Calculated properties

Calculations on C3H8MgN2O6 in No. 19 with r2SCAN+rVV10 yield a nearest neighbours (N–H) of 1.02 Å, a nearest neighbours (H–C) of 1.10 Å, a nearest neighbours (C–O) of 1.25 Å and a nearest neighbours (Mg–O) of 2.03 Å.
With r2SCAN+rVV10, we obtain for AgAuF4 in No. 15 a nearest neighbours (Au–F) of 1.94 Å and a nearest neighbours (Ag–F) of 2.47 Å.
With r2SCAN+rVV10, we obtain for C14H10ClN3O3S in No. 2 a nearest neighbours (C–S) of 1.68 Å and a nearest neighbours (C–Cl) of 1.73 Å.
Calculations on RbNpWO6 in No. 74 with r2SCAN meta-GGA yield a nearest neighbours (W–O) of 1.91 Å, a nearest neighbours (Np–O) of 2.10 Å and a nearest neighbours (Rb–O) of 3.29 Å.
With r2SCAN+U, we obtain for Na3Co2MnO6 in No. 12 a nearest neighbours (Co–O) of 1.93 Å, a nearest neighbours (Mn–O) of 1.96 Å and a nearest neighbours (Na–O) of 2.25 Å.
Calculations on Ge2SiO6 in Ibam with r2SCAN meta-GGA yield a nearest neighbours (Si–O) of 1.63 Å and a nearest neighbours (Ge–O) of 1.73 Å.
With r2SCAN+rVV10, we obtain for Rb2Cd3SiAs4 in No. 8 a nearest neighbours (Si–As) of 2.39 Å, a nearest neighbours (Cd–As) of 2.57 Å and a nearest neighbours (Rb–As) of 3.34 Å.
With r2SCAN+rVV10, we obtain for AuAlTe2 in No. 1 a nearest neighbours (Au–Al) of 2.52 Å and a nearest neighbours (Al–Te) of 2.59 Å.